DFT results

reaction MoOCl4(g) + 3 HCOOH(g) → Mo(s) + 3 CO2(g) + 4 HCl(g) + H2O(g) by RPBE//rev-vdW-DF2 (remark: this method missed its lab check, putting depositions too far uphill) => electronic reaction energy 0.33 eV, reaction free energy with each gas at 1 bar (200 °C) -2.46 eV, reaction free energy with each gas at 1 bar (300 °C) -2.96 eV, reaction free energy with each gas at 1 bar (400 °C) -3.46 eV
the reaction Ru(Me-amd)2(CO)2(g) → Ru(s) + 2 CH3NC(CH3)NCH2(g) + 2 CO(g) + H2(g), Me-amd: N,N'-dimethylacetamidinate by r2SCAN+rVV10//rev-vdW-DF2 (remark: this method missed its lab check, putting depositions too far uphill) => electronic reaction energy 5.06 eV, reaction free energy with each gas at 1 bar (200 °C) 1.82 eV, reaction free energy with each gas at 1 bar (300 °C) 1.24 eV, reaction free energy with each gas at 1 bar (400 °C) 0.67 eV
the reaction Rh(acac)(CO)2(g) + 27/2 H2O2(g) → Rh(s) + 7 CO2(g) + 17 H2O(g), acac: acetylacetonate by rev-vdW-DF2 (remark: this method missed its lab check, putting depositions too far uphill) => electronic reaction energy -42.29 eV, reaction free energy with each gas at 1 bar (200 °C) -48.54 eV, reaction free energy with each gas at 1 bar (300 °C) -49.77 eV, reaction free energy with each gas at 1 bar (400 °C) -50.97 eV